| compound | theory | vertical distance across the interface [Å] |
|---|---|---|
| TiAl (101)/KCl (001) | r2SCAN+rVV10 | 2.41 |
| Pd (001)/brookite-type TiO$_{2}$ (001) | r2SCAN+rVV10 | 1.87 |
| Cu (111)/Ta$_{2}$O$_{5}$ (110) | r2SCAN+rVV10 | 2.04 |
| K (110)/baddeleyite-type ZrO$_{2}$ (111) | r2SCAN+rVV10 | 2.04 |
| Fe (110)/rutile-type SiO$_{2}$ (100) | r2SCAN+rVV10 | 1.90 |
| Al(001) on Si-ended La2SiO5(010) (X1 oxyorthosilicate structure) | r2SCAN+rVV10 | 1.70 |
| Ir (001)/Nb$_{2}$O$_{5}$ (111) | r2SCAN+rVV10 | 1.82 |
| Ni (111)/SnO (001) | r2SCAN+rVV10 | 2.21 |
| TiN (001)/TeO$_{2}$ (101) | r2SCAN+rVV10 | 1.88 |
| Zn(0001) on ZnO(11−20) (wurtzite structure) | r2SCAN+rVV10 | 2.08 |
| Ti (0001)/Si$_{2}$N$_{2}$O (110) | r2SCAN+rVV10 | 1.64 |
| Ta (110)/LiF (001) | r2SCAN+rVV10 | 2.44 |
| W (110)/MgSiN$_{2}$ (100) | r2SCAN+rVV10 | 1.70 |
| Nb (110)/BaO-terminated BaSnO$_{3}$ (001) | r2SCAN+rVV10 | 2.39 |
| Au (111)/corundum-type In$_{2}$O$_{3}$ (0001) | r2SCAN+rVV10 | 2.11 |
| Cd (0001)/O-terminated PtCoO$_{2}$ (0001) | r2SCAN+rVV10 | 2.30 |
| Al(001) on ZnAl2O4(001) (spinel structure) | r2SCAN+rVV10 | 1.36 |
| TiAl (101)/NaCl (001) | r2SCAN+rVV10 | 2.87 |
| CuPd (110)/KCl (110) | r2SCAN+rVV10 | 2.57 |
| Ag (111)/MgSiN$_{2}$ (100) | r2SCAN+rVV10 | 2.23 |
| Ru(0001) on LiNbO3(11−20) (lithium niobate structure) | r2SCAN+rVV10 | 1.47 |
| Ni (001)/ReO$_{3}$ (110) | r2SCAN+rVV10 | 1.45 |
| Ni (001)/LaAlO$_{3}$ (11$\bar{2}$0) | r2SCAN+rVV10 | 1.61 |
| Rh (001)/YF$_{3}$ (001) | r2SCAN+rVV10 | 2.09 |